Computed values

Q: What does DFT-PBE give for PtPdSi₂ in No. 26?
A: The density of states within about 0.2 eV of the Fermi level is 0.249 states/eV per atom.

Task: estimate the DFT-r2SCAN result for the (112̄0) facet of ordered Ga₀.₅Al₀.₅Sb in No. 156 (t_film = 6.6 Å).
Answer: electron affinity 4.55 eV

Q: What does SevenNet-l3i5+D3(BJ) (machine-learned potential) give for SnO2 in P-3m1?
A: The formation energy is -1.56 eV per atom.
In experiments on SnO2 (cassiterite, P42/mnm), the formation enthalpy is -2.007 eV/atom (298.15 K).

Task: estimate the PBE+D3(BJ) result for a neutral In antisite on the Ga site in InGaZnO₄ in No. 160 (relative to the pure elements, supercell of 28 atoms) (remark: doubtful: it includes the strain energy of another functional's geometry).
Answer: formation energy 1.74 eV

Q: What does DFT-PBEsol give for a (001)-oriented film of TiC (approximately 13 Å thick, with Hf on the outermost Ti sites)?
A: The density of states within about 0.2 eV of the Fermi level is 0.174 states/eV per atom.

Q: What does DFT-r2SCAN give for In₃AlGa₂P₃As₃ in No. 157 (remark: doubtful: it includes the strain energy of another functional's geometry)?
A: The formation energy is -0.40 eV per atom.

Q: What does MACE-MPA-0 (machine-learned potential) give for Ba₂SrNb₃O₉ in No. 164?
A: The formation energy is -2.91 eV per atom.

Task: estimate the LAK result for a neutral Hf self-interstitial in ordered Hf₀.₅Ti₀.₅S₂ in No. 164 (relative to the pure elements, supercell of 24 atoms) (remark: doubtful: it includes the strain energy of another functional's geometry).
Answer: formation energy -1.59 eV

Task: estimate the HSE06@PBE result for a (110)-oriented film of InP (approximately 8 Å thick, with As on the outermost P sites).
Answer: theoretical band gap 1.71 eV

Task: estimate the DFT-PBE result for As replacing C (site 3 of 5) in Si₆C₅Ge in No. 8 (on 1 of 15 sublattice sites).
Answer: density of states within about 0.4 eV of the Fermi level 0.161 states/eV per atom

Task: estimate the DFT-PBEsol result for the (110) surface of zinc-blende GaAs in F-43m (14.3 Å film).
Answer: electron affinity 4.10 eV
When it is measured, the electron affinity is 4.07 eV (single crystal, (110) face, photoelectric threshold minus gap).

Q: What does PET-OMat-S (machine-learned potential) give for a neutral missing S atom (site 1 of 4) in NbMo₃S₈ in No. 187 (relative to the pure elements, supercell of 36 atoms) (remark: doubtful: it includes the strain energy of another functional's geometry)?
A: The formation energy is 2.76 eV.

Q: What does DFT-PBE give for PdNiAg2 in Pmmm?
A: The volume is 15.4 Å³ per atom.

Task: estimate the HSE06+D3(BJ) result for Bi₄SeS₃I₄ in No. 6 (remark: doubtful: it includes the strain energy of another functional's geometry).
Answer: energy of mixing from BiSI and BiSeI in the Pnma structure 1.887 meV/atom

Task: estimate the PBEsol0 result for P substituting for O in Na3OCl in Pm-3m (12.5% P).
Answer: net spin moment of the cell 1 μB and largest spin moment on one atom 0.337 μB

Q: What does SevenNet-0 (machine-learned potential) give for the (110) facet of B3 ZnO (t_film = 8.2 Å)?
A: The surface energy is 0.87 J/m².